{"compound": "Ge(110):H (1 H per top Ge)", "system": "etch step (*Ge)(*GeH)2GeH + HBr(g) → (*Ge)(*GeH)GeHBr + *GeH2 (HBr breaking the Ge-Ge chain bond), 1.36 nm² cell", "method": "rev-vdW-DF2//r2SCAN+rVV10", "remark": "r2SCAN+rVV10 missed its lab check on barriers", "activation barrier (from the adsorbed state) [eV]": 1.56, "transition-state energy (relative to the separated reactants) [eV]": 1.39, "reverse barrier [eV]": 1.12, "overall barrier (largest rise from any state to a later one) [eV]": 1.56}
{"compound": "hydroxylated bixbyite In2O3(111), with 3.4 bridging OH per nm²", "system": "reaction O-H* + Ti(OiPr)4 → O-Ti(OiPr)3* + iPrOH (first ligand exchange), 1.78 nm² cell", "method": "ωB97M-V//r2SCAN+rVV10", "remark": "r2SCAN+rVV10 missed its lab check on barriers", "activation barrier (from the adsorbed state) [eV]": 0.46, "transition-state energy (relative to the separated reactants) [eV]": -1.99, "reverse barrier (from the adsorbed products) [eV]": 1.00, "overall barrier (largest rise from any state to a later one, desorption included) [eV]": 1.49}
{"compound": "alpha-cristobalite SiO2 (101) with NH2 sites at an areal density of 4.9 per nm²", "system": "reaction N-H* + AlCl3 → N-AlCl2* + HCl (first ligand exchange), 1.63 nm² cell", "method": "rev-vdW-DF2//r2SCAN+rVV10", "remark": "r2SCAN+rVV10 missed its lab check on barriers; a higher saddle may lie on the way; the surface is metastable, as it has a lower form", "activation barrier (from the adsorbed state) [eV]": 1.10, "transition-state energy (relative to the separated reactants) [eV]": -1.05, "reverse barrier (from the adsorbed products) [eV]": 0.20, "overall barrier (largest rise from any state to a later one, desorption included) [eV]": 1.38}
{"compound": "(111) surface of silicon with one H atop every top-layer Si atom", "system": "etch step (*Si)2SiF2 + HF(g) + NH3(g) → (*Si)SiF3 + *SiH + NH3(g) (HF breaking the Si-Si back bond, with NH3 as the proton's relay; once the site has reacted with 1 HF), 1.15 nm² cell", "method": "rev-vdW-DF2//r2SCAN+rVV10", "remark": "r2SCAN+rVV10 missed its lab check on barriers", "activation barrier (from an intermediate) [eV]": 0.79, "transition-state energy (relative to the separated reactants) [eV]": -0.19, "reverse barrier (from the adsorbed products) [eV]": 1.06, "overall barrier (largest rise from any state to a later one, desorption included) [eV]": 0.79}
{"compound": "otherwise clean Si(001)-2×1", "system": "reaction SiH2* → SiH* + H* (decomposition of an adsorbed fragment; the group's H moves to a surface Si atom that is two bonds from its site) bridging the two atoms of one dimer (Si and Ge), 2.36 nm² cell", "method": "RPBE//r2SCAN+rVV10", "remark": "r2SCAN+rVV10 missed its lab check on barriers; the path was followed in a higher electronic state", "activation barrier [eV]": 0.96, "reverse barrier [eV]": 0.83}
{"compound": "amorphous-phase HfO2", "system": "reaction Hf-O + NH3 → Hf-NH2 + H-O of one molecule with one Hf-O bond, at one 2.2 Å bond picked as typical, with the attacked Hf bonded to 6 O, and the leaving O to 4 Hf at angles of 99°, 102° and 105° to the bond", "method": "r2SCAN+rVV10", "remark": "barely checked against measurements; a learned potential made the glass; other bonds change too; probably about 0.2 eV too low, to judge by coupled cluster on molecules; the search is unsure in glasses with a metal; includes the molecule's move from another atom, where it may react more easily; the attacked bond doesn't fully break", "activation barrier (from the molecule's lowest state beside the bond) [eV]": 3.06}
{"compound": "β-Si3N4(0001) substrate with reactive-site densities of 6.0 NH2/nm² and 6.0 NH/nm²", "system": "reaction N-H* + SiPh(OMe)3 → N-SiPh(OMe)2* + MeOH (first ligand exchange), 1.50 nm² cell", "method": "RPBE//r2SCAN+rVV10", "remark": "r2SCAN+rVV10 missed its lab check on barriers; a higher saddle may lie on the way", "activation barrier (from the adsorbed state) [eV]": 1.71, "transition-state energy (relative to the separated reactants) [eV]": 2.01, "reverse barrier (from the adsorbed products) [eV]": 1.35, "overall barrier (largest rise from any state to a later one, desorption included) [eV]": 2.01}
{"compound": "amorphous Al2O3 surface bearing 7.2 OH groups per nm²", "system": "reaction O-H* + SiMe3(NEt2) → O-SiMe3* + HNEt2 (SiMe3(NEt2) = (diethylamino)trimethylsilane), 1.11 nm² cell", "method": "rev-vdW-DF2//r2SCAN+rVV10", "remark": "r2SCAN+rVV10 missed its lab check on barriers; one patch of a glass that a learned potential made; the slab has a lower form", "activation barrier (from the adsorbed state) [eV]": 0.87, "transition-state energy (relative to the separated reactants) [eV]": -0.13}
{"compound": "GaN(11-20) surface without adsorbates", "system": "reaction Ge (adatom) + Ga (top layer) → Ge (top layer) + Ga (adatom) (an adatom's exchange into the top layer), 1.14 nm² cell", "method": "r2SCAN+rVV10", "remark": "not checked against measurements", "activation barrier [eV]": 1.27, "reverse barrier [eV]": 1.79, "overall barrier (largest rise from any state to a later one) [eV]": 1.27}